Computed values

A15 W(110)/rhombohedral Al₂O₃(011̄2) interface by r2SCAN+rVV10 → shortest interatomic distance across the interface 2.18 Å, interface dipole potential step ΔV 1.40 eV
Cu₂SnTe₃(010)/BaO₂(110) interface, fit 3 by r2SCAN+rVV10 → shortest interatomic distance across the interface 2.29 Å, interface dipole potential step ΔV 1.69 eV
YMg(100)/CaP(101̄0) interface by r2SCAN+rVV10 → shortest interatomic distance across the interface 2.80 Å, interface dipole potential step ΔV 0.542 eV
P63/mmc Ti(0001) on I-4 BPO4(100) by r2SCAN+rVV10 → shortest interatomic distance across the interface 2.08 Å, interface dipole potential step ΔV -0.787 eV
NbC(100)/cubic LaAlO₃(110) interface by r2SCAN+rVV10 → shortest interatomic distance across the interface 2.12 Å, interface dipole potential step ΔV 0.324 eV
Cu(111)/Rb₂P₃(111) interface by r2SCAN+rVV10 → shortest interatomic distance across the interface 2.29 Å, interface dipole potential step ΔV 2.74 eV
Cmcm ScSi(111) on P-1 In4Sn3O12(01-1) by r2SCAN+rVV10 → shortest interatomic distance across the interface 1.75 Å, interface dipole potential step ΔV -0.421 eV
body-centered cubic W(110)/B₆P(101̄1) interface, fit 2 by r2SCAN+rVV10 → shortest interatomic distance across the interface 2.31 Å, interface dipole potential step ΔV -0.518 eV
Pt(110)/CaI₂(0001) interface by r2SCAN+rVV10 → shortest interatomic distance across the interface 2.63 Å, interface dipole potential step ΔV 1.15 eV
cubic C(110)/GaS(0001) interface by r2SCAN+rVV10 → shortest interatomic distance across the interface 3.34 Å
P43212 Y2Ge2O7(001) on F-43m CdTe(100) by r2SCAN+rVV10 → shortest interatomic distance across the interface 2.14 Å
NbB₂(101̄1)/SnF₃(110) interface by r2SCAN+rVV10 → shortest interatomic distance across the interface 2.02 Å, interface dipole potential step ΔV -2.07 eV
ZrN(100)/B(011̄2) interface by r2SCAN+rVV10 → shortest interatomic distance across the interface 2.39 Å, interface dipole potential step ΔV -3.17 eV
Cmcm Zr3AlN(001) on R-3m Bi2Te2Se(0001) by r2SCAN+rVV10 → shortest interatomic distance across the interface 2.80 Å, interface dipole potential step ΔV -0.833 eV
BaO₂(001)/SiC(100) (F4̄3m) interface by r2SCAN+rVV10 → shortest interatomic distance across the interface 1.54 Å
YP(100)/In₄Se₃(010) interface by r2SCAN+rVV10 → shortest interatomic distance across the interface 2.92 Å, interface dipole potential step ΔV -0.405 eV
ZrSi₂(021)/Y₂SiO₅(111̄) interface by r2SCAN+rVV10 → shortest interatomic distance across the interface 1.72 Å, interface dipole potential step ΔV 2.38 eV
SrTl(110)/TiNiSn(110) interface by r2SCAN+rVV10 → shortest interatomic distance across the interface 2.86 Å, interface dipole potential step ΔV -1.11 eV
Gd₂BiO₂(001)/ZnSe(100) interface, fit 2 by r2SCAN+rVV10 → shortest interatomic distance across the interface 3.16 Å, interface dipole potential step ΔV -2.26 eV
Pbam Ru5Si3(010) on R-3 MgTiO3(01-12) by r2SCAN+rVV10 → shortest interatomic distance across the interface 2.06 Å, interface dipole potential step ΔV 0.307 eV
FeCo(110)/RuP₂(010) interface by r2SCAN+rVV10 → shortest interatomic distance across the interface 2.16 Å, interface dipole potential step ΔV -0.164 eV
I4/mmm Pt2Si(101) on I41/amd LuPO4(100) by r2SCAN+rVV10 → shortest interatomic distance across the interface 2.22 Å, interface dipole potential step ΔV 0.219 eV
Cmcm YGe(111) on P-3m1 CaZn2P2(0001) by r2SCAN+rVV10 → shortest interatomic distance across the interface 2.42 Å, interface dipole potential step ΔV -0.531 eV
Mo₂C(010)/CaMg₂Sb₂(0001) interface by r2SCAN+rVV10 → shortest interatomic distance across the interface 2.16 Å, interface dipole potential step ΔV 0.903 eV